First-principles data

Q: What does PBE give for Cd3ZnSe2Te2 (P3m1) (uniaxial strain ε = -4.5% along [0001]) (remark: without LO-TO splitting)?
A: The highest Γ-point phonon frequency is 214 1/cm.

Task: estimate the PBE result for WMoSe2Te2 (P21/m) (-0.8% biaxial strain in the (001) plane).
Answer: N(E) within ~0.4 eV of EF 0.308 states/eV per atom

Q: What does PBE give for Hf11VO24 (Pmm2) (remark: doubtful)?
A: The heat of formation is -3.30 eV/atom.

Q: What does PW91 give for Ba2CuSe3 (P-6)?
A: The net magnetization is 0.14 Bohr magnetons per atom.